Computed values

According to r2SCAN, a two-dimensional crystal of trigonal Hf2TiS6 in P-31m (1 layer) has an electron affinity χ of 5.46 eV.
At the SevenNet-0 (machine-learned potential) level, hexagonal AlNiGd in P-62m (remark: without LO-TO splitting) shows a highest optical phonon frequency at Γ of 286 cm^-1.
According to HISS, a (100) surface slab of Pt2MgCa2 (about 9 Å thick) (remark: doubtful) has a density of states within about 0.2 eV of the Fermi energy of 0.347 states/eV per atom.
At the PBEsol level, the tetragonal Al2IrTi (100) surface in I-4m2 (9.7 Å film) shows a γ_surf of 2.03 J/m².